| Formula | Space group | System | Functional | Remark | Work function Φ [eV] |
|---|---|---|---|---|---|
| ruthenium (Ru) | P63/mmc | free-standing (0001) slab, 2.35 nm thick,, 11-atomic-layer-thick film | RPBE on rescaled r2SCAN geometries | this method missed its lab check on elements' work functions | 4.80 |
| molybdenum (Mo) | Im-3m | free-standing (111) slab, 2.28 nm thick,, 25-atomic-layer-thick film | PBEsol on rescaled r2SCAN geometries | this method missed its lab check on elements' work functions | 4.09 |